Calculated properties

Crystal	Case	Functional	Remark	Maximum ALD window temperature in a 50–400 °C scan [°C]
thermal ALD of Pt on Pt(111) using sequential pulses of Pt(acac)2, NH3 and H2	doses: 10 Pa for 2 s then 100 Pa for 10 s then 100 Pa for 10 s, with 5 s purges, acac: acetylacetonate	a mean-field microkinetic model on r2SCAN+rVV10//rev-vdW-DF2 (worse than guessing on published processes)	this model missed its lab check; the model has no sink for the precursor's carbon, so any that stays limits growth; no sign that the precursor is stable	400
Ir-on-Ir(100) thermal ALD recipe with the dosing order (MeCp)Ir(1,5-COD) → N2H4	doses: 10 Pa for 2 s then 100 Pa for 10 s, with 5 s purges, cod: 1,5-cyclooctadiene	a mean-field microkinetic model on r2SCAN+rVV10//rev-vdW-DF2 (worse than guessing on published processes)	this model missed its lab check; the model has no sink for the precursor's carbon, so any that stays limits growth; no sign that the precursor is stable	400
thermal ALD of Rh on Rh(100) from Rh(C2H4)2(acac), then N2H4	doses: 10 Pa for 2 s then 100 Pa for 10 s, with 5 s purges, acac: acetylacetonate	a mean-field microkinetic model on rev-vdW-DF2 (worse than guessing on published processes)	this model missed its lab check; the model has no sink for the precursor's carbon, so any that stays limits growth; no sign that the precursor is stable; rests on which adsorbates are assumed to crowd each other; the precursor may go on decomposing, so the real window may end far lower; the film may be impure	400